Calculated properties

[r2SCAN meta-GGA] monoclinic FeIrAs₄ [P2/m]: ρλ product along the least favorable axis = 248 ×10⁻¹⁶ Ω m²
[r2SCAN meta-GGA] tetragonal Au₄InSnSb₂ [I4/mmm]: ρλ product along the least favorable axis = 10.6 ×10⁻¹⁶ Ω m²
[r2SCAN meta-GGA] Ni2Sn5 [C2/c]: ρλ product along the least favorable axis = 21.3 ×10⁻¹⁶ Ω m²
[r2SCAN meta-GGA] tetragonal Sc₉HfAl₂ [P4/mmm]: ρλ product along the least favorable axis = 69.5 ×10⁻¹⁶ Ω m²
[r2SCAN meta-GGA] tetragonal LaAgAl₂Si [I4mm]: ρλ product along the least favorable axis = 39.8 ×10⁻¹⁶ Ω m²
[r2SCAN meta-GGA] monoclinic La₂PtSi₂ [C2/m]: ρλ product along the least favorable axis = 36.6 ×10⁻¹⁶ Ω m², current spin polarization = 11 %
[r2SCAN+U] BaYNiO4 [I4mm]: ρλ product along the least favorable axis = 309 ×10⁻¹⁶ Ω m², current spin polarization = 100 %
[r2SCAN meta-GGA] Y4Ru2In5 [P2/m]: ρλ product along the least favorable axis = 27.7 ×10⁻¹⁶ Ω m²
[r2SCAN meta-GGA] monoclinic ZnGe₁₃Si₁₇P [Pm]: ρλ product along the least favorable axis = 716 ×10⁻¹⁶ Ω m²
[r2SCAN meta-GGA] tetragonal V₃FeRu₂ [P4/mmm]: ρλ product along the least favorable axis = 14.6 ×10⁻¹⁶ Ω m², current spin polarization = -15 %
[r2SCAN meta-GGA] rhombohedral MgCu₅ [R32]: ρλ product along the least favorable axis = 9.30 ×10⁻¹⁶ Ω m²
[r2SCAN meta-GGA] monoclinic La₃Mg₃Ni₂ [C2/m]: ρλ product along the least favorable axis = 30.5 ×10⁻¹⁶ Ω m²
[r2SCAN meta-GGA] orthorhombic HfWMn [Imma]: ρλ product along the least favorable axis = 61.8 ×10⁻¹⁶ Ω m²
[r2SCAN meta-GGA] orthorhombic LaY₃Al₂ [Pmc2₁]: ρλ product along the least favorable axis = 34.1 ×10⁻¹⁶ Ω m²
[r2SCAN meta-GGA] monoclinic ordered Ta₀.₅Nb₀.₅ [P2₁/m]: ρλ product along the least favorable axis = 6.08 ×10⁻¹⁶ Ω m²
[r2SCAN meta-GGA] tetragonal La₂Rh₄BiSb₃ [P-4m2]: ρλ product along the least favorable axis = 34.0 ×10⁻¹⁶ Ω m², current spin polarization = 19 %
[r2SCAN meta-GGA] monoclinic Pd₂Cu₅Ag₂ [C2/m]: ρλ product along the least favorable axis = 12.9 ×10⁻¹⁶ Ω m²
[r2SCAN meta-GGA] tetragonal CaMgCuGe₂ [I-4m2]: ρλ product along the least favorable axis = 25.4 ×10⁻¹⁶ Ω m²
[r2SCAN meta-GGA] tetragonal HfZr₄C₄ [I4/m]: ρλ product along the least favorable axis = 24.2 ×10⁻¹⁶ Ω m²
[r2SCAN meta-GGA] rhombohedral Cu₃Al₂ [R-3m]: ρλ product along the least favorable axis = 13.3 ×10⁻¹⁶ Ω m²
[r2SCAN meta-GGA] orthorhombic HoRuSi [Pnma]: ρλ product along the least favorable axis = 29.3 ×10⁻¹⁶ Ω m²
[r2SCAN+rVV10] TaNi2TeSe2 [P21/m]: ρλ product along the least favorable axis = 120 ×10⁻¹⁶ Ω m²
[r2SCAN meta-GGA] hexagonal Ni₃RuIr₃ [P6₃/m]: ρλ product along the least favorable axis = 15.5 ×10⁻¹⁶ Ω m², current spin polarization = -3 %
[r2SCAN meta-GGA] LaMn3Si2 [C2/m]: ρλ product along the least favorable axis = 44.9 ×10⁻¹⁶ Ω m²
[r2SCAN meta-GGA] Au6Al2Sn [C2/m]: ρλ product along the least favorable axis = 18.6 ×10⁻¹⁶ Ω m²
[r2SCAN meta-GGA] hexagonal Ca₃CuGa₃Sn₂ [P-62m]: ρλ product along the least favorable axis = 35.3 ×10⁻¹⁶ Ω m²
[r2SCAN meta-GGA] orthorhombic ScHfCu₂Al₄ [Amm2]: ρλ product along the least favorable axis = 23.9 ×10⁻¹⁶ Ω m²
[r2SCAN meta-GGA] tetragonal Zr₄GaGe [I422]: ρλ product along the least favorable axis = 16.3 ×10⁻¹⁶ Ω m²
[r2SCAN meta-GGA] trigonal Mg₆RhPt₂ [P-3m1]: ρλ product along the least favorable axis = 14.0 ×10⁻¹⁶ Ω m²
[r2SCAN meta-GGA] monoclinic Ni₅Al [C2/m]: ρλ product along the least favorable axis = 9.67 ×10⁻¹⁶ Ω m², current spin polarization = 53 %
[r2SCAN meta-GGA] orthorhombic Y₂PdSn₄ [Amm2]: ρλ product along the least favorable axis = 46.8 ×10⁻¹⁶ Ω m²
[r2SCAN meta-GGA] rhombohedral YSc₂Rh₄Zn [R-3m]: ρλ product along the least favorable axis = 17.9 ×10⁻¹⁶ Ω m²